Formula  System  Method  Remark  Result
hydroxylated α-cristobalite SiO₂(101) (single silanols, 4.9 OH/nm²)  reaction O-TiBr3* + H2O → O-TiBr2(OH)* + HBr (co-reactant's ligand exchange; following O-H* + TiBr4 → O-TiBr3* + HBr; the grafted Ti is bonded to one O of the surface), 1.63 nm² surface cell  r²SCAN+rVV10  not checked against measurements  adsorption energy E_ads of the reactant (negative = exothermic) -1.07 eV; reaction energy from separated reactants to separated products 0.02 eV; reaction energy ΔE from non-interacting reactants to adsorbed products, desorption not included -0.39 eV; desorption energy E_des of the gaseous product 0.41 eV
fluorinated alpha-Al₂O₃(0001), 10.2 F/nm²  ligand transfer F* + BCl3 → Cl* + BFCl2, which hands Cl to a top Al atom (originally bonded to 2 O and 2 F; already with 2 Cl in place of as many F), surface unit cell of 1.37 nm²  HSE06-D3(BJ)//r²SCAN+rVV10  not checked against measurements; the starting surface has a lower form  E_ads before reaction (negative = bound) -0.53 eV